We ran DFT-r2SCAN on B2 ruthenium monosilicide (+2% biaxial strain parallel to (001)) (remark: doubtful) and found that its D(E) averaged from about 0.2 eV below to about 0.2 eV above EF is 0.131 states/eV per atom.

When NaAlSi [P4/nmm] (+0.75% uniaxial strain along [001]) is calculated with DFT (LDA), the D(E) averaged from about 0.2 eV below to about 0.2 eV above EF is 0.147 states/eV per atom, the strain-induced change in total energy is 0.261 meV/atom and the longitudinal stress in uniaxial tension (+) or compression (−) is 0.475 GPa.

When Ni3Cu4 [I4/mmm] (at 12 GPa) is calculated with DFT-PBEsol, the D(E) averaged from about 0.2 eV below to about 0.2 eV above EF is 0.854 states/eV per atom, the spin polarisation near the Fermi level is -38.48 % and the largest on-site spin moment is 0.364 Bohr magnetons.

We ran DFT (LDA) on B20 manganese silicide (+1.2% uniaxial deformation along [110]) and found that its D(E) averaged from about 0.2 eV below to about 0.2 eV above EF is 0.661 states/eV per atom, its spin polarisation near the Fermi level is -42.14 % and its largest on-site spin moment is 1.094 Bohr magnetons. Experiment gives unstrained MnSi (B20, P213) an ordered moment of 0.4 μB (for Mn, approximate, helical ordered state).

When orthorhombic CoNiSi2 [Pmc2_1, #26] is calculated with DFT-PBEsol, the D(E) averaged from about 0.2 eV below to about 0.2 eV above EF is 0.332 states/eV per atom.

When HfNbN2 [P4/mmm] is calculated with DFT-r2SCAN, the D(E) averaged from about 0.2 eV below to about 0.2 eV above EF is 0.443 states/eV per atom and the average vF is 8.089 10⁵ m/s.

When cubic Mo3Ir [Pm-3n, #223] is calculated with DFT-PBEsol, the D(E) averaged from about 0.2 eV below to about 0.2 eV above EF is 1.168 states/eV per atom.

When zinc-blende indium monobismuthide is calculated with DFT-PBEsol (remark: doubtful), the D(E) averaged from about 0.2 eV below to about 0.2 eV above EF is 0.127 states/eV per atom.

We ran DFT-PBEsol on hexagonal CoMo [P-6m2, #187] and found that its D(E) averaged from about 0.2 eV below to about 0.2 eV above EF is 1.143 states/eV per atom, its average vF is 3.475 10⁵ m/s, its spin polarisation near the Fermi level is -15.10 % and its largest on-site spin moment is 0.526 Bohr magnetons.

We ran WC on hexagonal V2NbN3 [P-6, #174] and found that its D(E) averaged from about 0.2 eV below to about 0.2 eV above EF is 0.291 states/eV per atom.

When Fe2CuNi5 [Pmmm] (+0.5% biaxial strain in the (001) plane) is calculated with RPBE, the D(E) averaged from about 0.2 eV below to about 0.2 eV above EF is 0.729 states/eV per atom, the spin polarisation near the Fermi level is -52.24 % and the largest on-site spin moment is 2.952 Bohr magnetons.

We ran RPBE on NiSi [Pmmn] and found that its D(E) averaged from about 0.2 eV below to about 0.2 eV above EF is 0.289 states/eV per atom and its average vF is 5.582 10⁵ m/s.

We ran DFT-PBE on orthorhombic NbWCO [Pmma, #51] and found that its D(E) averaged from about 0.2 eV below to about 0.2 eV above EF is 0.516 states/eV per atom.

We ran vdW-DF-C09 on 1T-titanium(IV) selenide (at a pressure of 1 GPa) and found that its D(E) averaged from about 0.2 eV below to about 0.2 eV above EF is 0.287 states/eV per atom and its average vF is 4.174 10⁵ m/s.

We ran DFT-PBE on rhombohedral ZrNbO4 [R-3m, #166] (-0.75% uniaxial deformation along [11-20]) and found that its D(E) averaged from about 0.2 eV below to about 0.2 eV above EF is 0.963 states/eV per atom, its strain-induced change in total energy is 0.399 meV/atom and its longitudinal stress in uniaxial tension (+) or compression (−) is -1.510 GPa.

We ran PW91 on orthorhombic PtSn4 [Ccce, #68] and found that its D(E) averaged from about 0.2 eV below to about 0.2 eV above EF is 0.335 states/eV per atom.

We ran MS2 on Hf2Nb3 [Fmmm] and found that its D(E) averaged from about 0.2 eV below to about 0.2 eV above EF is 1.571 states/eV per atom.

We ran DFT-PBEsol on trigonal NbAlP2 [P3m1, #156] (at a pressure of 12 GPa) (remark: doubtful: the k-mesh, or the interpolation on it, may be too coarse) and found that its D(E) averaged from about 0.2 eV below to about 0.2 eV above EF is 0.852 states/eV per atom and its average vF is 3.332 10⁵ m/s.

When hexagonal ScVPSb [P6_3mc, #186] (at a pressure of 15 GPa) is calculated with SCAN (remark: doubtful), the D(E) averaged from about 0.2 eV below to about 0.2 eV above EF is 0.231 states/eV per atom.

When hexagonal ordered W0.5Mo0.5PI [P-6m2, #187] is calculated with DFT-r2SCAN, the D(E) averaged from about 0.2 eV below to about 0.2 eV above EF is 0.629 states/eV per atom.

When hexagonal ordered Hf0.5Zr0.5 [P-6m2, #187] ((0001) biaxial strain, ε∥ = +2%, ε⊥ = 0) is calculated with revPBE, the D(E) averaged from about 0.2 eV below to about 0.2 eV above EF is 0.913 states/eV per atom, the average vF is 3.245 10⁵ m/s, the strain-induced change in total energy is 11.90 meV/atom and the ⟨σ∥⟩ (tension positive) is 4.143 GPa.

When HfTaC2 [P4/mmm] is calculated with DFT-r2SCAN, the D(E) averaged from about 0.2 eV below to about 0.2 eV above EF is 0.249 states/eV per atom and the average vF is 8.556 10⁵ m/s.

We ran DFT-PBEsol on a sheet of MoTe2 (remark: doubtful) and found that its D(E) averaged from about 0.2 eV below to about 0.2 eV above EF is 0.199 states/eV per atom.

When AlB2-type NbB2 [P6/mmm] (+0.5% uniaxial strain along [1-100]) is calculated with DFT-PBEsol, the D(E) averaged from about 0.2 eV below to about 0.2 eV above EF is 0.331 states/eV per atom, the average vF is 8.280 10⁵ m/s, the strain-induced change in total energy is 0.420 meV/atom and the longitudinal stress in uniaxial tension (+) or compression (−) is 2.700 GPa.

When orthorhombic PtPdSi2 [Pmn2_1, #31] (lattice parameters set to PtNiSi2 values) is calculated with AM05, the D(E) averaged from about 0.2 eV below to about 0.2 eV above EF is 0.201 states/eV per atom.

We ran r2SCAN+rVV10 on tetragonal Cu3In3Sn2 [P4mm, #99] and found that its D(E) averaged from about 0.2 eV below to about 0.2 eV above EF is 0.376 states/eV per atom.

When cubic RuCo [Pm-3m, #221] is calculated with DFT (LDA), the D(E) averaged from about 0.2 eV below to about 0.2 eV above EF is 1.767 states/eV per atom, the average vF is 3.026 10⁵ m/s, the spin polarisation near the Fermi level is -53.47 % and the largest on-site spin moment is 1.137 Bohr magnetons.

When tetragonal HfTi2N3 [I4/mmm, #139] (+0.75% biaxial strain parallel to (001)) is calculated with DFT (LDA), the D(E) averaged from about 0.2 eV below to about 0.2 eV above EF is 0.389 states/eV per atom.

We ran SCAN on tetragonal TlGaSb2 [P4/mmm, #123] (lattice parameters set to TlGaBi2 values) (remark: doubtful: the k-mesh, or the interpolation on it, may be too coarse) and found that its D(E) averaged from about 0.2 eV below to about 0.2 eV above EF is 0.427 states/eV per atom and its average vF is 6.858 10⁵ m/s.

We ran DFT-r2SCAN on tetragonal TiNbRu2 [P4/mmm, #123] and found that its D(E) averaged from about 0.2 eV below to about 0.2 eV above EF is 0.711 states/eV per atom and its average vF is 3.660 10⁵ m/s.

We ran DFT-r2SCAN on orthorhombic SnPbZrNbO6 [Imm2, #44] (+3% strain along the [100] axis, no transverse cell relaxation) and found that its D(E) averaged from about 0.2 eV below to about 0.2 eV above EF is 0.256 states/eV per atom, its strain-induced change in total energy is 6.847 meV/atom and its longitudinal stress in uniaxial tension (+) or compression (−) is 5.541 GPa.

We ran vdW-DF-cx on cubic MnCo [Pm-3m, #221] and found that its D(E) averaged from about 0.2 eV below to about 0.2 eV above EF is 0.901 states/eV per atom, its average vF is 3.143 10⁵ m/s, its spin polarisation near the Fermi level is 81.59 %, its G_VRH is 109.5 GPa, its polycrystalline Young's modulus (Hill) is 280.6 GPa and its C11 is 314.4 GPa.